DFT results

1. Al2BiAs in I-42d: r²SCAN+SOC (remark: The undoped crystal's own electrons and holes change the coefficient by 10 μV/K or more up to 10¹⁸ per cm³ at 900 K, and the second set's often at heavier doping and lower temperature too. Those values hang on the gap, and on giving electrons and holes the same relaxation time. r2SCAN usually makes a gap too narrow. HSE06 gives these bands a gap of 1.08 eV) σaa/τ at zero doping and T = 600 K 0.00045 ×10¹⁸ per Ω m s, σaa/τ at zero doping and T = 900 K 0.021 ×10¹⁸ per Ω m s, relaxation-time-normalized electrical conductivity of the undoped crystal parallel to the c axis at 600 K 0.00038 ×10¹⁸ per Ω m s, relaxation-time-normalized electrical conductivity of the undoped crystal parallel to the c axis at 900 K 0.017 ×10¹⁸ per Ω m s
2. zircon-type ScVO4 in I41/amd: r2SCAN orientation-averaged linear expansion coefficient α(300 K) 5.7 10⁻⁶/K, mean coefficient of linear thermal expansion from 300 to 1000 K 6.9 10⁻⁶/K, fully quasi-harmonic thermal expansion coefficient at 300 K 5.9 10⁻⁶/K, Grüneisen parameter γ at 300 K 1.05, thermal pressure coefficient γV at 300 K 2.7 MPa/K, zero-point lattice expansion ΔV/V 0.65 % of volume [experiment: linear thermal expansion coefficient 3.9 10⁻⁶/K (zircon, along a, 293 to 1473 K, high-temperature XRD)]
3. Ga2Te2Se in #9: r2SCAN powder d_eff 45.9 pm/V, maximum second-order NLO coefficient d for co-polarized fundamental and SH waves 109 pm/V, Miller's delta 0.124 pm/V
4. Ni5Ca in #191, Ni 2p core level, reference: NiAl, in space group 221: r2SCAN XPS binding energy referenced to EF 852.02 eV, core-level shift -0.78 eV, initial-state term of the binding energy shift ΔEB -0.28 eV, BE shift due to core-hole screening -0.50 eV
5. Lu2SrO4 in #227, temp. 600 K: r2SCAN frequency at which the normalised accumulated lattice thermal conductivity for 100 nm crystallites reaches 50% 58 cm^-1, frequency at which the normalised accumulated lattice thermal conductivity for 100 nm crystallites reaches 90% 163 cm^-1
6. AuP in #74, temp. 300 K: r2SCAN phonon thermal conductivity in the a direction inside one 100 nm grain 8.4 W m-1 K-1, phonon thermal conductivity in the b direction inside one 100 nm grain 11 W m-1 K-1, phonon thermal conductivity in the c direction inside one 100 nm grain 3.7 W m-1 K-1
7. Ba2Hf3O8 in C2/m: r2SCAN highest lattice vibrational frequency 670 cm^-1, average phonon frequency ⟨ω⟩ 311 cm^-1, first-moment Debye temperature 596 K, largest gap in the phonon spectrum 10 cm^-1, zero-point vibrational energy (ZPVE) 57.8 meV per atom, specific heat capacity at constant volume cV (T = 298 K) 0.278 J/(g K)
8. Bi3SeI7 in #156: r²SCAN+rVV10 formation enthalpy -0.50 eV/atom